First-principles data

MACE-MPA-0 (machine-learned potential) run on As2La3Sb (No. 164) finished: GH = 37.45 GPa, Young's modulus E in the Hill approximation = 92.31 GPa, C11 = 102.4 GPa, C12 = 28.28 GPa, C13 = 39.78 GPa, C33 = 97.25 GPa
SevenNet-0 (machine-learned potential) run on MgHf4InC2 (P-6m2) finished: GH = 38.86 GPa, Young's modulus E in the Hill approximation = 103.8 GPa, C11 = 183.8 GPa, C12 = 77.71 GPa, C13 = 72.24 GPa, C33 = 142.8 GPa
PET-MAD-S 1.6 (machine-learned potential) run on SrCaY2Au4Zn4 (C2/m) finished: GH = 23.65 GPa, Young's modulus E in the Hill approximation = 62.51 GPa, maximum phonon frequency at Γ (simulation cell) = 181.2 cm-1, SrYAu2Zn2–CaYAu2Zn2 mixing energy (P-3m1 endmembers as reference) = 6.055 meV per atom, polycrystalline Poisson's ratio ν (Hill average) = 0.322, longitudinal sound speed in the polycrystalline material = 3.248 km s⁻¹
PBEsol run on AuF5Sr (No. 2) finished: GH = 12.12 GPa, Young's modulus E in the Hill approximation = 30.45 GPa, polycrystalline Poisson's ratio ν (Hill average) = 0.256, longitudinal sound speed in the polycrystalline material = 2.673 km s⁻¹, shear sound speed (polycrystalline) = 1.531 km s⁻¹
MACE-MPA-0 (machine-learned potential) run on CuMg2As2O8 (P-1) finished: GH = 37.95 GPa, Young's modulus E in the Hill approximation = 96.34 GPa, polycrystalline Poisson's ratio ν (Hill average) = 0.269, longitudinal sound speed in the polycrystalline material = 5.531 km s⁻¹, shear sound speed (polycrystalline) = 3.108 km s⁻¹, ΘD (elastic) = 441.6 K
PET-OMAD-S+D3(BJ) (machine-learned potential) run on As2S6Ti (No. 146) finished: GH = 16.06 GPa, Young's modulus E in the Hill approximation = 36.14 GPa, C11 = 45.40 GPa, C12 = 8.26 GPa, C13 = -0.21 GPa, C33 = 39.67 GPa
PBEsol run on AgCaO2 (No. 12) finished: GH = 45.33 GPa, Young's modulus E in the Hill approximation = 118.8 GPa, polycrystalline Poisson's ratio ν (Hill average) = 0.310, longitudinal sound speed in the polycrystalline material = 5.381 km s⁻¹, shear sound speed (polycrystalline) = 2.823 km s⁻¹, ΘD (elastic) = 398.4 K
PET-OMat-S (machine-learned potential) run on MnBiSbO6 (P312) finished: GH = 45.18 GPa, Young's modulus E in the Hill approximation = 117.8 GPa, maximum phonon frequency at Γ (simulation cell) = 589.6 cm-1, polycrystalline Poisson's ratio ν (Hill average) = 0.304, longitudinal sound speed in the polycrystalline material = 4.918 km s⁻¹, shear sound speed (polycrystalline) = 2.610 km s⁻¹